{"formula": "Ti2MnFe3", "sg": "R-3m", "xc": "r2SCAN", "unscreened Drude plasma frequency ħω_p [eV]": 3.53, "minimum unscreened plasma energy over polarizations [eV]": 3.33, "energy of the lowest plasmon mode [eV]": 9.56, "−Re(ε)/Im(ε) at a wavelength of 633 nm": 0.14, "solar absorptance of an opaque sample [%]": 39, "visible light transmission (VLT) through a 10 nm film [%]": 17}
{"formula": "ordered Mg0.5Zn0.5Al7", "sg": "Amm2, no. 38", "xc": "r2SCAN", "unscreened Drude plasma frequency ħω_p [eV]": 9.16, "minimum unscreened plasma energy over polarizations [eV]": 8.74, "energy of the lowest plasmon mode [eV]": 15.54, "−Re(ε)/Im(ε) at a wavelength of 633 nm": 3.3, "solar absorptance of an opaque sample [%]": 7, "visible light transmission (VLT) through a 10 nm film [%]": 8}
{"formula": "As2 Mn1 Sr1", "sg": "P4/nmm, no. 129", "xc": "r2SCAN", "unscreened Drude plasma frequency ħω_p [eV]": 3.41, "minimum unscreened plasma energy over polarizations [eV]": 0.13, "energy of the lowest plasmon mode [eV]": 14.50, "solar absorptance of an opaque sample [%]": 51, "visible light transmission (VLT) through a 10 nm film [%]": 52, "width of the hyperbolic frequency range [eV]": 1.40}
{"formula": "ordered Mg0.25Zn0.75Ni", "sg": "P4/mmm, no. 123", "xc": "r2SCAN", "unscreened Drude plasma frequency ħω_p [eV]": 5.40, "minimum unscreened plasma energy over polarizations [eV]": 4.66, "energy of the lowest plasmon mode [eV]": 13.09, "−Re(ε)/Im(ε) at a wavelength of 633 nm": 0.60, "solar absorptance of an opaque sample [%]": 37, "visible light transmission (VLT) through a 10 nm film [%]": 36}
{"formula": "Ag3 Ca7 N2", "sg": "Cmmm, no. 65", "xc": "r2SCAN", "unscreened Drude plasma frequency ħω_p [eV]": 3.22, "minimum unscreened plasma energy over polarizations [eV]": 2.09, "energy of the lowest plasmon mode [eV]": 9.71, "solar absorptance of an opaque sample [%]": 51, "visible light transmission (VLT) through a 10 nm film [%]": 49, "width of the hyperbolic frequency range [eV]": 0.00}
{"formula": "Sb2 Se1 Sn1 Y4", "sg": "P2/m, no. 10", "xc": "r2SCAN+rVV10", "unscreened Drude plasma frequency ħω_p [eV]": 2.08, "minimum unscreened plasma energy over polarizations [eV]": 1.87, "energy of the lowest plasmon mode [eV]": 15.20, "solar absorptance of an opaque sample [%]": 60, "visible light transmission (VLT) through a 10 nm film [%]": 38, "width of the hyperbolic frequency range [eV]": 0.00}
{"formula": "SrCu5Ge2", "sg": "Immm", "xc": "r2SCAN", "unscreened Drude plasma frequency ħω_p [eV]": 5.34, "minimum unscreened plasma energy over polarizations [eV]": 4.85, "energy of the lowest plasmon mode [eV]": 14.44, "−Re(ε)/Im(ε) at a wavelength of 633 nm": 0.80, "solar absorptance of an opaque sample [%]": 35, "visible light transmission (VLT) through a 10 nm film [%]": 41}
{"formula": "Cu6 Ni2 Pd1", "sg": "P-6m2, no. 187", "xc": "r2SCAN", "unscreened Drude plasma frequency ħω_p [eV]": 6.35, "minimum unscreened plasma energy over polarizations [eV]": 4.86, "−Re(ε)/Im(ε) at a wavelength of 633 nm": 0.80, "solar absorptance of an opaque sample [%]": 29, "visible light transmission (VLT) through a 10 nm film [%]": 29, "width of the hyperbolic frequency range [eV]": 0.00}
{"formula": "Pd2 Rh1 Sn2", "sg": "Cmc21, no. 36", "xc": "r2SCAN", "unscreened Drude plasma frequency ħω_p [eV]": 3.90, "minimum unscreened plasma energy over polarizations [eV]": 2.55, "energy of the lowest plasmon mode [eV]": 13.40, "−Re(ε)/Im(ε) at a wavelength of 633 nm": 0.01, "solar absorptance of an opaque sample [%]": 43, "visible light transmission (VLT) through a 10 nm film [%]": 25}
{"formula": "Y6As2P3S", "sg": "C2/m", "xc": "r2SCAN", "unscreened Drude plasma frequency ħω_p [eV]": 3.41, "minimum unscreened plasma energy over polarizations [eV]": 3.33, "energy of the lowest plasmon mode [eV]": 1.01, "width of the transparency window above the plasmon [eV]": 0.39, "solar absorptance of an opaque sample [%]": 65, "visible light transmission (VLT) through a 10 nm film [%]": 45}
{"formula": "Ca1 Zn5", "sg": "Pnma, no. 62", "xc": "r2SCAN", "unscreened Drude plasma frequency ħω_p [eV]": 3.79, "minimum unscreened plasma energy over polarizations [eV]": 3.11, "energy of the lowest plasmon mode [eV]": 11.52, "−Re(ε)/Im(ε) at a wavelength of 633 nm": 0.11, "solar absorptance of an opaque sample [%]": 36, "visible light transmission (VLT) through a 10 nm film [%]": 17}
{"formula": "Mn1 Pt3", "sg": "I4/mmm, no. 139", "xc": "r2SCAN", "unscreened Drude plasma frequency ħω_p [eV]": 4.13, "minimum unscreened plasma energy over polarizations [eV]": 3.71, "−Re(ε)/Im(ε) at a wavelength of 633 nm": 0.14, "solar absorptance of an opaque sample [%]": 33, "visible light transmission (VLT) through a 10 nm film [%]": 13, "width of the hyperbolic frequency range [eV]": 0.00}
{"formula": "TiNbCo2", "sg": "P4/mmm", "xc": "r2SCAN", "unscreened Drude plasma frequency ħω_p [eV]": 4.25, "minimum unscreened plasma energy over polarizations [eV]": 4.03, "energy of the lowest plasmon mode [eV]": 16.25, "solar absorptance of an opaque sample [%]": 46, "visible light transmission (VLT) through a 10 nm film [%]": 21, "width of the hyperbolic frequency range [eV]": 0.00}
{"formula": "CaAu4Al2", "sg": "I4/mmm", "xc": "r2SCAN", "unscreened Drude plasma frequency ħω_p [eV]": 5.73, "minimum unscreened plasma energy over polarizations [eV]": 5.13, "energy of the lowest plasmon mode [eV]": 11.82, "−Re(ε)/Im(ε) at a wavelength of 633 nm": 0.71, "solar absorptance of an opaque sample [%]": 31, "visible light transmission (VLT) through a 10 nm film [%]": 25}
{"formula": "Rh2 Si3 Ti3", "sg": "Cmcm, no. 63", "xc": "r2SCAN", "unscreened Drude plasma frequency ħω_p [eV]": 2.98, "minimum unscreened plasma energy over polarizations [eV]": 2.91, "energy of the lowest plasmon mode [eV]": 19.70, "solar absorptance of an opaque sample [%]": 45, "visible light transmission (VLT) through a 10 nm film [%]": 21, "width of the hyperbolic frequency range [eV]": 0.00}
{"formula": "B2 AuZn", "sg": "Pm-3m, no. 221", "xc": "r2SCAN", "unscreened Drude plasma frequency ħω_p [eV]": 9.66, "−Re(ε)/Im(ε) at a wavelength of 633 nm": 1.0, "solar absorptance of an opaque sample [%]": 18, "visible light transmission (VLT) through a 10 nm film [%]": 28, "interband ε_2 averaged over 800–2500 nm": 10}